{"formula": "In-Ga-Zn oxide (amorphous, 2:3:1 metal atomic ratio)", "case": "H atom (neighbours Zn at 1.73 Å (which has 4 O), In at 1.84 Å (5 O); nearest O at 2.42 and 2.50 Å) at an O vacancy with one H 2.3 Å away (charge 0; as H on metal; the missing O was bonded to 2 In and 1 Ga; the metals nearest to the vacant site are Ga at 1.6 Å, In at 1.9 Å, In at 3.3 Å, In at 3.4 Å and Ga at 3.6 Å)", "xc": "DFT (r2SCAN)", "remark": "not checked against measurements; a learned potential made the glass; this form is never the stable one in HSE06", "isotropic hyperfine coupling a_iso(¹H) [MHz]": 42.7, "¹H hyperfine interaction along the principal axis of weakest coupling [MHz]": 39.9, "intermediate-magnitude principal value of the ¹H hyperfine tensor [MHz]": 40.8, "A_max(¹H) (hyperfine principal value of largest magnitude) [MHz]": 47.5}
{"formula": "gaseous AsF2Cl", "case": "name: chlorodifluoroarsine", "xc": "G0W0@ωB97X-D3(BJ)//ωB97X-D3(BJ)", "binding energy of occupied level 7, counted from the highest, with levels of like energy grouped [eV]": 16.7, "binding energy of occupied level 8, counted from the highest, with levels of like energy grouped [eV]": 16.9, "binding energy of occupied level 9, counted from the highest, with levels of like energy grouped [eV]": 17.5}